DFT results

CsRbAuP in P21/m
functional: r²SCAN+D3(BJ)-ATM
hole mass (harmonic mean over directions): 1.133 m_e

ordered InP0.8Sb0.2 in I-4m2
functional: DFT-LDA
volume: 26.6 Å³ per atom

AlB2P2Sb in P3m1
functional: DFT (PBEsol)
shear modulus (Hill average): 73.75 GPa
Young's modulus (Hill average): 180.0 GPa
elastic constant C11: 206.5 GPa
elastic constant C12: 52.90 GPa
elastic constant C13: 47.82 GPa

La2Pt2Zn in Immm
functional: HSE06 hybrid DFT
lowest optical phonon at the zone centre (negative if imaginary): 77.10 cm⁻¹

MgV2S6 in C2/m, -1.5% biaxial strain in the (001) plane
functional: PET-OMAD-S (machine-learned potential)
volume: 21.9 Å³ per atom

Zn2HgSe3 in I212121
functional: Stillinger-Weber (force field)
remark: without LO-TO splitting
highest zone-center phonon frequency: 299 cm⁻¹

GeSi2 in P3m1, -1.2% uniaxial strain along [0001]
functional: HSEsol
calculated band gap: 0.93 eV

Sc3Pt2Ga in P4/mmm
functional: r2SCAN meta-GGA
volume: 18.0 Å³ per atom

CsAcSe2 in P63/mmc, +0.8% biaxial strain in the (11-20) plane
functional: r2SCAN meta-GGA
lattice constant a: 4.643 Å
lattice constant c: 16.98 Å
density: 5.464 g/cm³
mean distance to the nearest neighbour: 3.286 Å
shortest distance from Cs to its first shell of neighbours: 3.709 Å
longest distance from Cs to its first shell of neighbours: 3.718 Å

Heusler Co2FeSn in Fm-3m
functional: r2SCAN meta-GGA
volume: 13.2 Å³ per atom

CdZn5S4Se2 in P3m1, +2.25% shear strain between [0001] and [11-20]
functional: r2SCAN meta-GGA
mean distance to the nearest neighbour: 2.362 Å
shortest distance from S to its first shell of neighbours: 2.325 Å
longest distance from S to its first shell of neighbours: 2.494 Å

ScInWO6 in P-31c
functional: r2SCAN meta-GGA
mean electron effective mass: 1.13 electron masses

CsLuSTe in R3m
functional: r2SCAN meta-GGA
formation energy: -1.80 eV per atom

K2Al2SeS3 in P1
functional: WC
formation energy: -1.30 eV per atom

AlGa2PO7 in Cm
functional: r2SCAN meta-GGA
static dielectric constant: 8.2

Y4Te3Se3S in C2
functional: r2SCAN meta-GGA
mean electronic relative permittivity: 7.516
long-wavelength refractive index (mean over directions): 2.741